Task: estimate the PBEsol result for cubic Ag2CdPb (Fm-3m).
Answer: lowest zone-centre optic mode frequency (negative when imaginary) 69.54 cm-1

Q: What does PBE give for Na2Zn (I4/mcm)?
A: The lowest zone-centre optic mode frequency (negative when imaginary) is 55.98 cm-1.

Q: What does PET-OMAD-S (machine-learned potential) give for wurtzite InSb (P63mc) (-2% biaxial strain in the (0001) plane)?
A: The lowest zone-centre optic mode frequency (negative when imaginary) is 32.42 cm-1.

Task: estimate the r2SCAN result for monoclinic Y2ScInN4 (Cm) ((001) in-plane biaxial strain of +2%).
Answer: lowest zone-centre optic mode frequency (negative when imaginary) 90.96 cm-1, relative permittivity εr (electronic contribution, averaged over directions) 8.347 and directionally averaged long-wavelength refractive index 2.889

Task: estimate the PBE result for cubic niobium monoxide (Pm-3m) ((001) in-plane biaxial strain of -1%).
Answer: lowest zone-centre optic mode frequency (negative when imaginary) 140.3 cm-1

Q: What does PBEsol give for trigonal K2PdC2 (P-3m1) ((10-10) in-plane biaxial strain of -2.25%)?
A: The lowest zone-centre optic mode frequency (negative when imaginary) is 51.81 cm-1.

Task: estimate the PBEsol result for tetragonal Sr2InSbO6 (P4/mmm).
Answer: lowest zone-centre optic mode frequency (negative when imaginary) 29.16 cm-1

Q: What does optB88-vdW give for 1T-platinum diselenide ((0001) in-plane biaxial strain of +0.8%) (remark: doubtful: it relaxed to a cell whose proportions differ from the given one's by over 8%)?
A: The lowest zone-centre optic mode frequency (negative when imaginary) is 159.1 cm-1.

Q: What does PET-OMat-S (machine-learned potential) give for tetragonal TiWAl2 (I4/mmm)?
A: The lowest zone-centre optic mode frequency (negative when imaginary) is 193.1 cm-1.

Q: What does PBE give for ZrSi (Cmmm) (on the lattice of TiSi)?
A: The lowest zone-centre optic mode frequency (negative when imaginary) is 181.3 cm-1.

Q: What does PET-MAD-S 1.6 (machine-learned potential) give for rhombohedral B4NPAs2 (R3m)?
A: The lowest zone-centre optic mode frequency (negative when imaginary) is 124.6 cm-1.

Q: What does Tersoff (force field) give for zinc oxide ((0001) in-plane biaxial strain of -0.8%)?
A: The lowest zone-centre optic mode frequency (negative when imaginary) is 71.63 cm-1.

Task: estimate the PET-OMat-S (machine-learned potential) result for KRbCu2F6 (Fm-3m).
Answer: lowest zone-centre optic mode frequency (negative when imaginary) -138.4 cm-1

Task: estimate the PET-OMat-S (machine-learned potential) result for CdZnO2 (R3m) (+1% uniaxial strain along [0001]).
Answer: lowest zone-centre optic mode frequency (negative when imaginary) 66.84 cm-1

Q: What does PET-OMat-S (machine-learned potential) give for tetragonal CrMn2ScN (P4/mmm)?
A: The lowest zone-centre optic mode frequency (negative when imaginary) is 132.3 cm-1.

Q: What does PBEsol give for Ga2AlAs3 (Imm2) (+3% biaxial strain in the (001) plane)?
A: The lowest zone-centre optic mode frequency (negative when imaginary) is 76.85 cm-1.

Task: estimate the PBEsol result for AgTlTe (Pnma).
Answer: lowest zone-centre optic mode frequency (negative when imaginary) 24.45 cm-1

Q: What does PBEsol give for Pb2MgS2Se (P-3m1) (+3% biaxial strain in the (0001) plane, other dimensions held)?
A: The lowest zone-centre optic mode frequency (negative when imaginary) is 44.40 cm-1.

Q: What does PET-OMat-S+D3(BJ) (machine-learned potential) give for WMoS4 (P-6m2) (+2.25% biaxial strain in the (0001) plane)?
A: The lowest zone-centre optic mode frequency (negative when imaginary) is 25.45 cm-1.

Q: What does AM05 give for CuAu-ordered InGaSb2?
A: The lowest zone-centre optic mode frequency (negative when imaginary) is 46.01 cm-1.

Task: estimate the PBE result for NbGa3 (I4/mmm).
Answer: lowest zone-centre optic mode frequency (negative when imaginary) 115.9 cm-1

Task: estimate the PBE result for an ultrathin sheet of cadmium selenide.
Answer: lowest zone-centre optic mode frequency (negative when imaginary) 50.94 cm-1

Task: estimate the PET-OMAD-S (machine-learned potential) result for Cd3SnSe3Te (P3m1) (on the lattice of Cd3ZnSe3Te).
Answer: lowest zone-centre optic mode frequency (negative when imaginary) -33.15 cm-1

In the lab, unstrained CaSO4 (anhydrite, Cmcm) shows an electronic permittivity of 2.5 (polycrystal, optical frequencies), a refractive index of 1.575 (at 589 nm, single listed index) and a size of the birefringence of 0.044 (at 589 nm, gamma minus alpha).
Task: estimate the r2SCAN result for cubic calcium sulfate (F-43m) (uniaxial [111] strain of +2%, laterally clamped).
Answer: lowest zone-centre optic mode frequency (negative when imaginary) 47.14 cm-1, relative permittivity εr (electronic contribution, averaged over directions) 1.768, directionally averaged long-wavelength refractive index 1.329 and birefringence Δn (ne − no) 0.002

Task: estimate the PBE result for cubic Ga4As3P (P-43m).
Answer: lowest zone-centre optic mode frequency (negative when imaginary) 78.73 cm-1

Q: What does PET-OMat-S (machine-learned potential) give for trigonal Cd2AsCl (P3m1) (under 1.5 GPa)?
A: The lowest zone-centre optic mode frequency (negative when imaginary) is 28.07 cm-1.

Task: estimate the PBEsol result for K3ClI2 (P-3m1) (-1.2% biaxial strain in the (11-20) plane).
Answer: lowest zone-centre optic mode frequency (negative when imaginary) 44.59 cm-1, relative permittivity εr (electronic contribution, averaged over directions) 2.831 and directionally averaged long-wavelength refractive index 1.683

Q: What does Tersoff (force field) give for tetragonal Ge3Si (P-4m2) (under +4.5% shear between [100] and [001])?
A: The lowest zone-centre optic mode frequency (negative when imaginary) is 166.8 cm-1.

Task: estimate the PBEsol result for tetragonal Cr2Tl (I4/mmm) (+3% equibiaxial strain in (001), other strain components zero).
Answer: lowest zone-centre optic mode frequency (negative when imaginary) 98.83 cm-1

Task: estimate the MACE-MPA-0 (machine-learned potential) result for rhombohedral AgCuTa2O6 (R32).
Answer: lowest zone-centre optic mode frequency (negative when imaginary) 51.58 cm-1

Q: What does PBE give for antifluorite rubidium sulfide (Fm-3m) ((001) in-plane biaxial strain of -3%)?
A: The lowest zone-centre optic mode frequency (negative when imaginary) is 78.98 cm-1 and the relative permittivity εr (electronic contribution, averaged over directions) is 3.210.

Q: What does LDA give for tetragonal rutile tin dioxide?
A: The lowest zone-centre optic mode frequency (negative when imaginary) is 95.08 cm-1.